ωB97M-V//r²SCAN+rVV10 run on hydroxylated m-HfO2(-111) (2.3 terminal OH/nm², 2.3 bridging OH/nm²), tetrakis(dimethylamido)hafnium adsorbed on a full inhibitor layer of (dimethylamino)trimethylsilane (bound by SiMe3(NMe2) + H* → SiC3H9* + C2H7N; 3.1 per nm²), 1.31 nm² cell (remark: not checked against measurements) finished: energy change on adsorption of the intact molecule (negative if bound) = -0.76 eV
transition-state theory on optB88-vdW//r²SCAN+rVV10 run on clean TiN(100), reaction [C6H5N]H* + ZnEt2 → [C6H5N]ZnEt* + C2H6 (ZnEt2 = diethylzinc) at a full inhibitor layer of aniline (bound by aniline → C6H6N* + ½ H2; 4.5 per nm²), less one molecule per cell,, 1.78 nm² cell, gas at 10 Pa (remark: not checked against measurements; its electronic state is in doubt; with estimated vibrations) finished: Arrhenius activation energy of the surface reaction starting from the adsorbed state at 250 °C = 1.69 eV, decadic logarithm of the rate coefficient in s⁻¹ for reaction out of the adsorbed state at 250 °C = -3.0, log10 of the reverse rate constant in s⁻¹ at 250 °C = -10.7, −kB d ln k_des/d(1/T) of the gaseous product at 250 °C = 0.29 eV, common logarithm of k_des in s⁻¹ for the volatile product at 250 °C = 10.5
r²SCAN+rVV10 run on methylated a-SiO2 slab modeling SiOCH, bearing 2.8 Si-CH3 groups and 1.4 OH groups per nm², reaction O-H* + NiCp2 → O-Ni(C5H5)* + CpH (NiCp2 = bis(cyclopentadienyl)nickel) at a full inhibitor layer of (dimethylamino)trimethylsilane (bound by SiMe3(NMe2) + H* → SiC3H9* + C2H7N; 0.7 per nm²), 1.45 nm² cell (remark: not checked against measurements; one patch of a glass that a learned potential made; the slab may have a lower form) finished: TS energy relative to separated reactants = 0.99 eV, activation barrier relative to the adsorbed state = 1.56 eV, inhibitor-induced shift in transition-state energy (inhibited minus uninhibited surface, each at its best site) = 0.75 eV, ΔE, separated reactants → adsorbed products = 0.25 eV, net reaction energy with reactants and products at infinite separation = 0.95 eV
r²SCAN+rVV10 run on bare Cu(111), reaction RuO4 → RuO4* (between the inhibitors) at a full inhibitor layer of octylphosphonic acid (bound by OctPO3H2 → PC8H18O3* + ½ H2; 5.4 per nm²), less one molecule per cell,, 1.48 nm² cell (remark: not checked against measurements; the inhibitors move aside, over an unknown barrier; the reference layer relaxed to a lower form) finished: ΔE, separated reactants → adsorbed products = -2.77 eV
optB88-vdW//r²SCAN+rVV10 run on clean (110) surface of tungsten, reaction Hf(NMe2)4 → Hf(NMe2)3* + NMe2* (Hf(NMe2)4 = tetrakis(dimethylamido)hafnium) at a full inhibitor layer of acetone (bound by acetone → C3H5O* + ½ H2; 4.7 per nm²), less one molecule per cell,, 1.48 nm² cell (remark: not checked against measurements) finished: ΔE, separated reactants → adsorbed products = -0.55 eV
r²SCAN+rVV10 run on clean (0001) surface of ruthenium, dicobalt hexacarbonyl tert-butylacetylene adsorbed on a full inhibitor layer of aniline (bound by aniline → C6H6N* + ½ H2; 1.9 per nm²), less one molecule per cell,, 1.57 nm² cell finished: closest C···Ru contact, C of the molecule to Ru of the surface = 2.06 Å, height of the precursor Co atom above the topmost heavy atom of the undisturbed layer = 0.1 Å, net molecular charge in the adsorbed state (Bader partitioning) = -2.63 e